[r²SCAN+rVV10] Mo adatom on free-standing 1H-phase MoS₂ monolayer under 4% biaxial tension with a top-face and a bottom-face S vacancy placed as close as possible (remark: this method missed its lab check): E_sheet + E_free atom − E_sheet+atom at the most stable site = 4.66 eV, relative energy of the permeation transition state (reference: isolated atom) = -3.29 eV, energy at the most stable site relative to bulk Mo = 1.33 eV, E_TS for penetration vs. bulk Mo = 2.70 eV, most favourable site energy, adatom on the perfect sheet taken as zero = -2.98 eV, relative energy of the pass-through transition state (zero: adatom on pristine sheet) = -1.61 eV
[PBEsol on rescaled r²SCAN geometries] Al [Fm-3m, cubic], Si_Al–F_Al pair (with F off-center), 108-site supercell (remark: the same calculation in r2SCAN missed its lab check on indium's pairs in Cu and Ag; takes r2SCAN's k-mesh correction, which is too large for this functional; may include binding to the vacancy beside F): binding energy (most stable structure identified, positive for attraction and negative for repulsion) = 0.070 eV
[HSE06+rVV10 on r²SCAN+rVV10 geometries] one In atom on free-standing graphene with a single C vacancy whose 3 rim atoms are replaced by N (remark: the same calculation in r2SCAN+rVV10 missed its lab check): E_sheet + E_free atom − E_sheet+atom at the most stable site = 3.94 eV, relative energy of the permeation transition state (reference: isolated atom) = 1.35 eV, most favourable site energy, adatom on the perfect sheet taken as zero = -3.00 eV, relative energy of the pass-through transition state (zero: adatom on pristine sheet) = 2.29 eV
[r²SCAN+rVV10] one Mo atom on free-standing monolayer h-BN with a four-atom hole (one N and its three neighbours) (remark: this method missed its lab check): E_sheet + E_free atom − E_sheet+atom at the most stable site = 9.90 eV, energy at the most stable site relative to bulk Mo = -3.91 eV, most favourable site energy, adatom on the perfect sheet taken as zero = -9.65 eV
[r²SCAN] Cu [Fm-3m], Ag-F pair (Ag on Cu's site and F on Cu's site), 108-site supercell, 2.80 Å apart, on lattice sites 2.53 Å apart, sharing no host neighbours (remark: this method missed its lab check on indium's pairs in Cu and Ag): binding energy E_b (positive values indicate an attractive interaction) = 0.190 eV
[r²SCAN+rVV10] single Fe atom on freestanding single-vacancy (SV) graphene, one C atom removed (remark: this method missed its lab check): E_sheet + E_free atom − E_sheet+atom at the most stable site = 6.63 eV, energy at the most stable site relative to bulk Fe = -1.74 eV, most favourable site energy, adatom on the perfect sheet taken as zero = -5.96 eV
[HSE06+rVV10 on r²SCAN+rVV10 geometries] single Rh atom on freestanding h-BN monolayer with a 21.8° tilt grain boundary of pentagon-heptagon (5-7) pairs containing N-N bonds (remark: the same calculation in r2SCAN+rVV10 missed its lab check): E_sheet + E_free atom − E_sheet+atom at the most stable site = 1.27 eV, most favourable site energy, adatom on the perfect sheet taken as zero = -0.31 eV
[r²SCAN+rVV10] one aluminum atom on free-standing monolayer 1H-MoS₂ with one molybdenum vacancy (remark: this method missed its lab check): E_sheet + E_free atom − E_sheet+atom at the most stable site = 8.08 eV, energy at the most stable site relative to bulk Al = -4.35 eV, most favourable site energy, adatom on the perfect sheet taken as zero = -6.51 eV
[rev-vdW-DF2 on r²SCAN+rVV10 geometries] isolated Ta atom on substrate-free 1T-PtSe₂ single layer with a cross-layer Se vacancy pair on nearest-neighbour top and bottom sites (remark: the same calculation in r2SCAN+rVV10 missed its lab check; may not be converged; a lower state that displaces an atom of the sheet isn't counted): E_sheet + E_free atom − E_sheet+atom at the most stable site = 8.10 eV
[rev-vdW-DF2 on r²SCAN+rVV10 geometries] Ca single atom + V_S(top) + V_S(bottom), same column, in free-standing 1H-WS₂ monolayer (remark: the same calculation in r2SCAN+rVV10 missed its lab check): E_sheet + E_free atom − E_sheet+atom at the most stable site = 2.95 eV, relative energy of the permeation transition state (reference: isolated atom) = 4.12 eV, most favourable site energy, adatom on the perfect sheet taken as zero = -2.09 eV, relative energy of the pass-through transition state (zero: adatom on pristine sheet) = 4.98 eV
[RPBE on r²SCAN+rVV10 geometries] single Nb atom on unsupported 1H-phase MoS₂ monolayer with a pore left by removing one Mo and its full shell of six S (remark: the same calculation in r2SCAN+rVV10 missed its lab check; includes a lasting relaxation of the sheet; the empty opening is metastable): E_sheet + E_free atom − E_sheet+atom at the most stable site = 8.16 eV, relative energy of the permeation transition state (reference: isolated atom) = -7.41 eV, most favourable site energy, adatom on the perfect sheet taken as zero = -6.00 eV, relative energy of the pass-through transition state (zero: adatom on pristine sheet) = -5.25 eV
[HSE06+rVV10 on r²SCAN+rVV10 geometries] Cs/1H-MoSe₂ monolayer with one upper-face Se monovacancy (one Cs atom, no substrate) (remark: the same calculation in r2SCAN+rVV10 missed its lab check): E_sheet + E_free atom − E_sheet+atom at the most stable site = 3.17 eV, relative energy of the permeation transition state (reference: isolated atom) = 5.83 eV, most favourable site energy, adatom on the perfect sheet taken as zero = -1.35 eV, relative energy of the pass-through transition state (zero: adatom on pristine sheet) = 7.64 eV
[HSE06+rVV10 on r²SCAN+rVV10 geometries] one Li atom on free-standing monolayer 1H-WSe2 with one W vacancy (remark: the same calculation in r2SCAN+rVV10 missed its lab check): E_sheet + E_free atom − E_sheet+atom at the most stable site = 4.30 eV, relative energy of the permeation transition state (reference: isolated atom) = -3.34 eV, most favourable site energy, adatom on the perfect sheet taken as zero = -3.12 eV, relative energy of the pass-through transition state (zero: adatom on pristine sheet) = -2.16 eV
[r²SCAN+rVV10] single K atom on freestanding monolayer h-BN with a tetravacancy (one N and its three nearest neighbours missing) (remark: this method missed its lab check): E_sheet + E_free atom − E_sheet+atom at the most stable site = 4.65 eV, relative energy of the permeation transition state (reference: isolated atom) = -4.23 eV, energy at the most stable site relative to bulk K = -3.73 eV, E_TS for penetration vs. bulk K = -3.31 eV, most favourable site energy, adatom on the perfect sheet taken as zero = -4.45 eV, relative energy of the pass-through transition state (zero: adatom on pristine sheet) = -4.04 eV
[rev-vdW-DF2 on r²SCAN+rVV10 geometries] one Ga atom on free-standing monolayer 1H-MoS2 with Nb in place of one Mo (remark: the same calculation in r2SCAN+rVV10 missed its lab check): E_sheet + E_free atom − E_sheet+atom at the most stable site = 3.25 eV, relative energy of the permeation transition state (reference: isolated atom) = 3.16 eV, most favourable site energy, adatom on the perfect sheet taken as zero = -1.94 eV, relative energy of the pass-through transition state (zero: adatom on pristine sheet) = 4.48 eV
[rev-vdW-DF2 on r²SCAN+rVV10 geometries] isolated C atom on suspended monolayer h-BN with one B monovacancy (remark: barely checked against measurements): E_bind at the global-minimum site (free-atom reference, bound states positive) = 13.59 eV
[PBEsol on rescaled r²SCAN geometries] Ru [P6₃/mmc, hexagonal], Al_Ru-H_i pair, 96-site supercell (remark: not checked against measurements): binding energy (most stable structure identified, positive for attraction and negative for repulsion) = 0.060 eV
[RPBE on r²SCAN+rVV10 geometries] single Ni adatom on free-standing pristine monolayer 1H-WSe₂ under 4% biaxial tensile strain (remark: the same calculation in r2SCAN+rVV10 missed its lab check): E_sheet + E_free atom − E_sheet+atom at the most stable site = 2.49 eV, relative energy of the permeation transition state (reference: isolated atom) = -1.58 eV
[rev-vdW-DF2 on r²SCAN+rVV10 geometries] one Ir atom on free-standing monolayer h-BN with a single N vacancy (remark: the same calculation in r2SCAN+rVV10 missed its lab check): E_sheet + E_free atom − E_sheet+atom at the most stable site = 8.92 eV, relative energy of the permeation transition state (reference: isolated atom) = -4.87 eV, most favourable site energy, adatom on the perfect sheet taken as zero = -7.93 eV, relative energy of the pass-through transition state (zero: adatom on pristine sheet) = -3.88 eV
[RPBE on r²SCAN+rVV10 geometries] one Li atom on free-standing monolayer 1T-PtSe2 with one Pt vacancy (remark: the same calculation in r2SCAN+rVV10 missed its lab check; a much deeper state that heals the lattice may be missing; a lower state that displaces an atom of the sheet isn't counted): E_sheet + E_free atom − E_sheet+atom at the most stable site = 2.37 eV, most favourable site energy, adatom on the perfect sheet taken as zero = -0.66 eV
[rev-vdW-DF2 on r²SCAN+rVV10 geometries] single Bi atom on freestanding 1T-PtS₂ monolayer with one S vacancy in the top S layer (remark: the same calculation in r2SCAN+rVV10 missed its lab check; may not be converged): E_sheet + E_free atom − E_sheet+atom at the most stable site = 3.23 eV, relative energy of the permeation transition state (reference: isolated atom) = -0.39 eV, most favourable site energy, adatom on the perfect sheet taken as zero = -2.26 eV, relative energy of the pass-through transition state (zero: adatom on pristine sheet) = 0.58 eV
[r²SCAN+rVV10] one Li atom on substrate-free monolayer 1H-MoSe₂ with a Mo-centred vacancy including three of its first-shell Se atoms (cut from the top face) (remark: this method missed its lab check): E_sheet + E_free atom − E_sheet+atom at the most stable site = 2.75 eV, relative energy of the permeation transition state (reference: isolated atom) = -2.49 eV, energy at the most stable site relative to bulk Li = -1.13 eV, E_TS for penetration vs. bulk Li = -0.87 eV, most favourable site energy, adatom on the perfect sheet taken as zero = -1.15 eV, relative energy of the pass-through transition state (zero: adatom on pristine sheet) = -0.89 eV
[RPBE on rescaled r²SCAN geometries] Ir [Fm-3m, cubic], C-H interstitial pair, 108-site supercell, 4.70 Å apart, sharing no host neighbours, C beside 6 Ir, H beside 6 Ir (remark: not checked against measurements): binding energy E_b (positive values indicate an attractive interaction) = -0.018 eV
[r²SCAN+rVV10] one Al atom on a free-standing 1H-MoSe₂ monolayer with an Se tetravacancy, two adjacent sites vacant in both the top and bottom faces (remark: this method missed its lab check): E_sheet + E_free atom − E_sheet+atom at the most stable site = 3.92 eV, relative energy of the permeation transition state (reference: isolated atom) = -3.65 eV, energy at the most stable site relative to bulk Al = -0.18 eV, E_TS for penetration vs. bulk Al = 0.08 eV, most favourable site energy, adatom on the perfect sheet taken as zero = -2.55 eV, relative energy of the pass-through transition state (zero: adatom on pristine sheet) = -2.29 eV
[rev-vdW-DF2 on r²SCAN+rVV10 geometries] one Cu atom on free-standing monolayer h-BN with a single N vacancy (remark: the same calculation in r2SCAN+rVV10 missed its lab check): E_sheet + E_free atom − E_sheet+atom at the most stable site = 2.80 eV, relative energy of the permeation transition state (reference: isolated atom) = -0.36 eV, most favourable site energy, adatom on the perfect sheet taken as zero = -2.46 eV, relative energy of the pass-through transition state (zero: adatom on pristine sheet) = -0.01 eV
[r²SCAN+rVV10] single Na atom on freestanding monolayer h-BN with a tetravacancy (one B and its three nearest neighbours missing) (remark: this method missed its lab check): E_sheet + E_free atom − E_sheet+atom at the most stable site = 0.72 eV, relative energy of the permeation transition state (reference: isolated atom) = -0.24 eV, energy at the most stable site relative to bulk Na = 0.41 eV, E_TS for penetration vs. bulk Na = 0.89 eV, most favourable site energy, adatom on the perfect sheet taken as zero = -0.59 eV, relative energy of the pass-through transition state (zero: adatom on pristine sheet) = -0.10 eV
[RPBE on r²SCAN+rVV10 geometries] Rh single atom + V_Se(top) + V_Se(bottom), same column, in free-standing 1H-MoSe₂ monolayer (remark: the same calculation in r2SCAN+rVV10 missed its lab check): E_sheet + E_free atom − E_sheet+atom at the most stable site = 3.84 eV, most favourable site energy, adatom on the perfect sheet taken as zero = -1.73 eV
[HSE06+rVV10 on r²SCAN+rVV10 geometries] one Ni atom on free-standing monolayer 1H-MoS2 with O in place of both S atoms of one column (remark: the same calculation in r2SCAN+rVV10 missed its lab check; a site away from the opening is lower): E_sheet + E_free atom − E_sheet+atom at the most stable site = 1.81 eV, most favourable site energy, adatom on the perfect sheet taken as zero = 0.50 eV
[RPBE on r²SCAN+rVV10 geometries] one Pt atom on free-standing monolayer 1H-MoSe2 with two Se vacancies, one in each face and as close as they can be (remark: the same calculation in r2SCAN+rVV10 missed its lab check): E_sheet + E_free atom − E_sheet+atom at the most stable site = 4.35 eV, most favourable site energy, adatom on the perfect sheet taken as zero = -2.31 eV
[HSE06+rVV10 on r²SCAN+rVV10 geometries] one Zr atom on free-standing graphene with a six-atom hole (one ring) whose 6 rim atoms each carry one F (remark: the same calculation in r2SCAN+rVV10 missed its lab check; a lower state that displaces an atom of the sheet isn't counted): E_sheet + E_free atom − E_sheet+atom at the most stable site = 2.35 eV, most favourable site energy, adatom on the perfect sheet taken as zero = -0.34 eV
[rev-vdW-DF2 on r²SCAN+rVV10 geometries] one Pt atom on free-standing monolayer h-BN with a single N vacancy (remark: the same calculation in r2SCAN+rVV10 missed its lab check): E_sheet + E_free atom − E_sheet+atom at the most stable site = 7.13 eV, relative energy of the permeation transition state (reference: isolated atom) = -3.11 eV, most favourable site energy, adatom on the perfect sheet taken as zero = -5.35 eV, relative energy of the pass-through transition state (zero: adatom on pristine sheet) = -1.33 eV
[r²SCAN] Al₂Cu [I4/mcm, tetragonal], pair of N atoms occupying interstitial sites, θ phase structure, 96-site supercell (remark: not checked against measurements; may not be converged with the k-mesh): binding energy (most stable structure identified, positive for attraction and negative for repulsion) = -0.038 eV